Calculated properties

GaEt3 adsorbed on a free monolayer of WSe2, coverage 0.66 per nm², intact; rev-vdW-DF2//r2SCAN+rVV10 (remark: not checked against measurements); Ead (negative values indicate attraction to the surface) -0.67 eV
H2O2 adsorption complex on hydroxylated m-HfO2(-111) (2.3 terminal OH/nm², 2.3 bridging OH/nm², 2.3 H2O/nm²), coverage 0.76 per nm², intact; rev-vdW-DF2//r2SCAN+rVV10 (remark: not checked against measurements); Ead (negative values indicate attraction to the surface) -1.25 eV
EtSH adsorbed on α-cristobalite SiO2(101) with 4.9 F per nm², coverage 0.61 per nm², intact; RPA@PBEsol//r2SCAN+rVV10 (remark: not checked against measurements); Ead (negative values indicate attraction to the surface) -0.25 eV
SiH4 on (CH3)3CN-precovered Mo(110) (2.9 (CH3)3CN/nm²), 1.75 nm² cell; optB88-vdW//rev-vdW-DF2 (remark: the same calculation in rev-vdW-DF2 missed its lab check on clean surfaces; it may split as it lands); adsorption energy, with more negative values meaning stronger binding -2.10 eV